Within DD-r2SCAN, the As_N–N_i pair in GaN (net spin 1 μB at charge 0 and 0 μB at charge -1) (remark: the pair isn't bound at some charges) is found to have a mass-weighted displacement ΔQ between the charge states (0/-1) of 2.36 amu^½ Å and a largest displacement of an atom between the charge states (0/-1) of 0.19 Å. Within DD-r2SCAN, an Au_Al center in α-Al2O3 (net spin 2 μB at charge 0 and 1 μB at charge -1) is found to have a mass-weighted displacement ΔQ between the charge states (0/-1) of 2.88 amu^½ Å and a largest displacement of an atom between the charge states (0/-1) of 0.18 Å. Mg on Zn's site next to a vacancy of In in InGaZnO4 (P2/m) (with its cations ordered, on the In site with 6 O neighbours at a mean 2.19 Å, net spin 1 μB at charge -2 and 0 μB at charge -3) was studied in HSE (remark: the same atoms are lower as another defect; the pair isn't bound at some charges), where its mass-weighted displacement ΔQ between the charge states (-2/-3) equals 2.91 amu^½ Å and its largest displacement of an atom between the charge states (-2/-3) equals 0.16 Å. oxygen interstitial close to the amorphous HfO2/amorphous InGaZn4O7 interface (5.1 Å into the amorphous InGaZn4O7 from interface 2, bonded to 2 Ga + 2 Zn at charge 0, bonded to 2 Ga + 2 Zn at charge -2) was studied in HSE (remark: one site in one model; a metastable level; the glass itself may hold the carrier; the defect moves or rebonds away from this site; this method missed its lab check; includes rebonding), where its mass-weighted displacement ΔQ between the charge states (0/-1) equals 5.3 amu^½ Å. Within HISS, a Ni_Zn center in ZnTe (net spin 2 μB at charge 0 and 1 μB at charge -1) is found to have a mass-weighted displacement ΔQ between the charge states (0/-1) of 2.64 amu^½ Å and a largest displacement of an atom between the charge states (0/-1) of 0.10 Å. The Mg_Si–V_O pair in α-quartz SiO2 (net spin 0 μB at charge 0 and 1 μB at charge -1, in a metastable form at charge -1) was studied in HSE, where its mass-weighted displacement ΔQ between the charge states (0/-1) equals 10.46 amu^½ Å and its largest displacement of an atom between the charge states (0/-1) equals 1.02 Å. Within DD-r2SCAN, a Co_Al center in AlN (net spin 3 μB at charge -1 and 2 μB at charge -2) is found to have a mass-weighted displacement ΔQ between the charge states (-1/-2) of 0.89 amu^½ Å and a largest displacement of an atom between the charge states (-1/-2) of 0.13 Å. Within DD-r2SCAN, a H_i center in GaP (net spin 1 μB at charge 0 and 0 μB at charge -1, in a metastable form at charge -1) (remark: one charge is never the lowest (negative U)) is found to have a mass-weighted displacement ΔQ between the charge states (0/-1) of 2.44 amu^½ Å and a largest displacement of an atom between the charge states (0/-1) of 0.24 Å. The Bi_Si–S_Si pair in Si (net spin 0 μB at charge +1 and 1 μB at charge 0) was studied in DD-r2SCAN (remark: it has rearranged away from the named sites), where its mass-weighted displacement ΔQ between the charge states (+1/0) equals 0.61 amu^½ Å and its largest displacement of an atom between the charge states (+1/0) equals 0.06 Å. Bi on Y's site in cubic Y2O3 (Ia-3) (on the Y site with 6 O neighbours at a mean 2.28 Å, net spin 0 μB at charge +2 and 1 μB at charge +1) was studied in HSE (remark: one charge is never the lowest (negative U)), where its mass-weighted displacement ΔQ between the charge states (+2/+1) equals 1.68 amu^½ Å and its largest displacement of an atom between the charge states (+2/+1) equals 0.15 Å. Within HISS, the F_C–V_C pair in 4H-SiC (P63mc, No. 186) (on the quasi-cubic site of C and the quasi-cubic site of C, net spin 0 μB at charge +3 and 1 μB at charge +2, in a metastable form at charge +3) is found to have a mass-weighted displacement ΔQ between the charge states (+3/+2) of 1.60 amu^½ Å and a largest displacement of an atom between the charge states (+3/+2) of 0.20 Å. Within DD-r2SCAN, N on O's site in monoclinic ZrO2 (P21/c) (on the O site with 3 Zr neighbours at a mean 2.09 Å, net spin 0 μB at charge +3 and 1 μB at charge +2, in a metastable form at charge +3) (remark: one charge is never the lowest (negative U); a lower electronic state was found) is found to have a mass-weighted displacement ΔQ between the charge states (+3/+2) of 2.44 amu^½ Å and a largest displacement of an atom between the charge states (+3/+2) of 0.25 Å.